Simulation summary

DFT-r2SCAN run on interstitial O in amorphous In-Ga-Zn oxide (In:Ga:Zn = 1:3:2), charge -2, as an oxide ion, with O bonded to Ga at 1.94 Å, Ga at 1.98 Å, Ga at 2.02 Å, In at 2.26 Å (remark: a learned potential made the glass) finished: ω_max of the defect (harmonic, host fixed) = 588 1/cm, AIM charge q(O) of that atom = -1.32 e
DFT-r2SCAN run on interstitial Cl in amorphous In-Ga-Zn oxide (In:Ga:Zn = 1:1:2), charge -1, as a chloride ion, with Cl bonded to Zn at 2.34 Å, Zn at 2.38 Å (remark: a learned potential made the glass) finished: ω_max of the defect (harmonic, host fixed) = 254 1/cm, AIM charge q(Cl) of that atom = -0.65 e